Formula; System; Functional; Remark; Quadrupole coupling C_Q of ¹⁷O [MHz]; Field-gradient asymmetry η
InGaZnO4 (amorphous, low density, 5.24 g/cm³); "O atom (bonded to 2 In and 1 Zn; 3.21 Å from the defect) at interstitial H (charge -1; as H on metal; nearest metals Ga at 1.6 Å, Zn at 3.1 Å, Zn at 3.2 Å, Ga at 3.2 Å and Zn at 3.3 Å)"; r2SCAN; "such values missed their lab check; a learned potential made the glass; usually not the lowest form at this charge"; 5.07; 0.47
amorphous mixed oxide of indium, gallium and zinc in the atomic proportions 2:1:1; "O atom (bonded to 2 In and 2 Zn; 3.09 Å from the defect) at interstitial H (charge -1; as H on metal; nearest metals Zn at 1.6 Å, In at 2.0 Å, In at 2.4 Å, Zn at 2.8 Å and Ga at 3.7 Å)"; r2SCAN; "such values missed their lab check; a learned potential made the glass; usually not the lowest form at this charge; includes a lasting rearrangement of the glass"; -2.40; 0.53
amorphous In-Zn oxide (In:Zn = 5:1); "O atom (bonded to 3 In and 1 Zn; 3.18 Å from the defect) at an O vacancy (charge 0; the missing O was bonded to 4 In; nearest metals In at 1.8 Å, In at 2.0 Å, In at 2.8 Å, In at 2.8 Å and In at 3.7 Å)"; r2SCAN; "such values missed their lab check; a learned potential made the glass; the structure isn't a minimum in HSE06; it may ionize in a larger cell; includes a lasting rearrangement of the glass"; -2.80; 0.82